DFT results

formula, space group, functional, remark, result
yttrium fluoroselenide (YSeF), P-6m2, r2SCAN shifted to the HSE06 gap, -, long-wavelength index of refraction 2.40; ion-clamped dielectric constant 5.75; 589 nm refractive index 2.56; optical anisotropy Δn in the long-wavelength limit 0.085; optical anisotropy Δn (589 nm) 0.053; photon energy at which the direct absorption coefficient reaches 1 μm⁻¹ 2.35 eV
La7ZnP2, Pmc21, r2SCAN+rVV10, -, maximum spin moment within an atomic sphere 0.20 μ_B
Ca3Pt2Ga2, Pbcm, DFT-r2SCAN, -, mean Bader basin volume V_Bader of Ca 14.6 Å³; mean Bader basin volume V_Bader of Pt 31.0 Å³; mean Bader basin volume V_Bader of Ga 25.2 Å³
KPaN2, R-3m, DFT-r2SCAN, -, shortest Pa–N bond length 2.32 Å; shortest K–N bond length 3.00 Å
stannite Cu2HgSnSe4, I-42m, HSE06 + spin-orbit coupling, -, me* 0.05 mₑ
Sc2MgMn, P4/mmm, DFT-r2SCAN, -, σ_abs/V for a small spherical nanoparticle in water at λ = 400–700 nm 24 μm²/μm³; σ_abs/V for a small spherical nanoparticle in water at λ = 700–1350 nm 7.9 μm²/μm³
Ni3Pd2Pt, P-1, DFT-r2SCAN, -, magnetization M 0.6 μ_B/atom
Ag4Cu3F10, Immm, r2SCAN+U, -, computed electronic band gap 1.6 eV
MgNiRh, Imma, DFT-r2SCAN, -, "ε″ (interband, 0.5 eV) 119; ε″ (interband, 0.75 eV) 77; ε″ (interband, 1 eV) 54; ε″ (interband, 1.25 eV) 39; ε″ (interband, 1.5 eV) 27; ε″ (interband, 2 eV) 17"
terbium oxychloride (TbOCl), P4/nmm, DFT-HSE06, 4f levels left out, computed electronic band gap 6.4 eV
MgHgI3, C2/m, r2SCAN+rVV10, -, dNN(Hg–Hg) 2.62 Å; shortest Mg–I bond length 2.84 Å; shortest Hg–I bond length 2.92 Å
CaFe4(PO4)4, P-1, DFT-HSE06, -, computed electronic band gap 1.7 eV
perovskite CdVO3, Pnma, r2SCAN+U, -, first-order pressure coefficient of the electronic gap -13.1 meV/GPa; computed ∂Eg/∂(ln V) 2.63 eV; d ln μ/d ln V of the magnetic moment μ 0.71; incompressibility K 200 GPa
Cd6PdO8, Fm-3m, r2SCAN shifted to the HSE06 gap, -, direct absorption coefficient at 589 nm 0.00 per μm; ideal PCE at 0.5 μm absorber thickness (direct transitions only) 1.7 %
BaCa2Cu2Ge2, R-3m, DFT-HSE06, -, computed electronic band gap 0.0 eV
HfMnAl, Amm2, DFT-r2SCAN, -, volume per atom 17 A^3/atom